First-principles data

Within PBE+D3(BJ), PSeS (C2/m) is found to have a formation energy of -0.02 eV atom⁻¹.

NbWS4 (P21/c) (at 5 GPa) was studied in PBEsol, where its electronic density of states near the Fermi level (within about 0.4 eV) equals 0.920 states/eV per atom.

Within PBEsol, tetragonal AlInN$_2$ (No. 115) (remark: without LO-TO splitting) is found to have a highest-frequency Γ mode without LO–TO splitting of 628 cm⁻¹.

orthorhombic Mg$_3$ZnO$_4$ (No. 65) was studied in MACE-MPA-0 (machine-learned potential), where its G$_{Hill}$ equals 96.06 GPa, its Young's modulus E in the Hill approximation equals 238.6 GPa and its energy relative to the R$\bar{3}$m phase equals -4.54 meV per atom.

trigonal Cu$_2$InAlO$_4$ (No. 164) (+2% biaxial strain in the (10-10) plane, other dimensions held) was studied in PBEsol, where its average nearest-neighbor distance ⟨d$_{NN}$⟩ equals 1.919 Å, its shortest bond length from Al to its first coordination sphere equals 1.990 Å and its distance from Al to its farthest first-shell neighbor equals 2.027 Å.

monoclinic In$_2$AlPSb$_2$ (No. 8) was studied in PBEsol, where its computed direct gap E$_g$,dir equals 0.230 eV.

Within LDA, rhombohedral Nb$_2$Ru$_3$Ag (No. 166) (on the lattice of Nb2Co3Ag) is found to have an electronic density of states near the Fermi level (within about 0.2 eV) of 1.534 states/eV per atom.

ThB12 (Fm-3m) was studied in PBEsol, where its lowest zone-center optical phonon frequency (negative if imaginary) equals 252.5 cm⁻¹.